DFT results

One impact of a neutral 25 eV Kr atom on bare silicon (100) with p(2×2) dimer buckling (normal incidence, impact parameters 1.79 Å to top-layer Si and 0.84 Å to Si at depth 1.4 Å, slab at 0 K, depth measured from the topmost host atom, positive inward) was studied in r²SCAN molecular dynamics (remark: one trajectory, not a mean), where its ΔE_pot at 50.7 fs equals 7.63 eV, its ΔE_pot at 57.9 fs equals 8.39 eV, its ΔE_pot at 125.9 fs equals 15.72 eV, its ΔE_pot at 251.9 fs equals 14.78 eV, its ΔE_pot at 347.9 fs equals 11.75 eV and its ΔE_pot at 419.9 fs equals 9.48 eV.